diindium tritelluride (In2Te3) (P2_1/m)
functional: B3PW91
computed electronic band gap: 1.26 eV
experiment: In2Te3 (F-43m): band gap 1.0 eV (298 K)

Sr6SeSTe4 (C2/m)
functional: optB88-vdW
computed electronic band gap: 1.71 eV

WPt5 (P-62m), external pressure of 6 GPa
functional: HSE12s
computed electronic band gap: 0.00 eV

SnGe3SeTe3 (Pm), -1% (001) biaxial strain
functional: HSE06 hybrid DFT
computed electronic band gap: 0.46 eV